Computed values

Within ωB97X-D3(BJ), gaseous CrS2⁺ (quartet, rearranged, cation of: chromium disulfide) is found to have a Hirshfeld charge of the chromium atom of 0.80 e, a Hirshfeld charge per S atom of 0.10 e, a net Hirshfeld spin population at the Cr site of 4.09 and a spin population (Hirshfeld) of each sulfur atom of -0.55.
gaseous CrCl2⁺ (quartet, cation of: chromium dichloride) was studied in ωB97X-D3(BJ), where its Hirshfeld charge of the chromium atom equals 0.93 e, its Hirshfeld charge per Cl atom equals 0.04 e, its net Hirshfeld spin population at the Cr site equals 3.13 and its spin population (Hirshfeld) of each chlorine atom equals -0.07.
Within ωB97X-D3(BJ), gaseous CrOBr2⁻ (quartet, anion of: dibromooxochromium) is found to have a Hirshfeld charge of the chromium atom of 0.37 e, a Hirshfeld charge of the oxygen atom of -0.51 e, a Hirshfeld charge per Br atom of -0.43 e, a net Hirshfeld spin population at the Cr site of 2.98, a net Hirshfeld spin population at the O site of -0.09 and a spin population (Hirshfeld) of each bromine atom of 0.06.
gaseous CrI3⁻ (quintet, anion of: chromium triiodide) was studied in ωB97X-D3(BJ), where its Hirshfeld charge of the chromium atom equals 0.24 e, its least positive iodine partial atomic charge (Hirshfeld) equals -0.42 e, its maximum I partial atomic charge (Hirshfeld) equals -0.41 e, its net Hirshfeld spin population at the Cr site equals 3.81, its min. Hirshfeld spin on one I atom equals 0.06 and its highest Hirshfeld-partitioned spin population at a single I center equals 0.07.
Within ωB97X-D3(BJ), gaseous CrO2⁺ (doublet, cation of: chromium dioxide) is found to have a Hirshfeld charge of the chromium atom of 1.28 e, a Hirshfeld charge per O atom of -0.14 e, a net Hirshfeld spin population at the Cr site of 1.28 and a spin population (Hirshfeld) of each oxygen atom of -0.14.
Within ωB97X-D3(BJ), gaseous CrI3⁺ (quintet, rearranged, cation of: chromium triiodide) is found to have a Hirshfeld charge of the chromium atom of 0.47 e, a least positive iodine partial atomic charge (Hirshfeld) of -0.10 e, a maximum I partial atomic charge (Hirshfeld) of 0.34 e, a net Hirshfeld spin population at the Cr site of 3.91, a min. Hirshfeld spin on one I atom of 0.01 and a highest Hirshfeld-partitioned spin population at a single I center of 0.05.
Within ωB97X-D3(BJ), gaseous CrF3⁻ (quintet, anion of: chromium trifluoride) is found to have a Hirshfeld charge of the chromium atom of 0.41 e, a least positive fluorine partial atomic charge (Hirshfeld) of -0.47 e, a maximum F partial atomic charge (Hirshfeld) of -0.46 e, a net Hirshfeld spin population at the Cr site of 3.79 and a spin population (Hirshfeld) of each fluorine atom of 0.07.
Within ωB97X-D3(BJ), gaseous CrH⁺ (quintet, cation of: chromium monohydride) is found to have a Hirshfeld charge of the chromium atom of 1.08 e, a Hirshfeld charge of the hydrogen atom of -0.08 e, a net Hirshfeld spin population at the Cr site of 4.11 and a net Hirshfeld spin population at the H site of -0.11.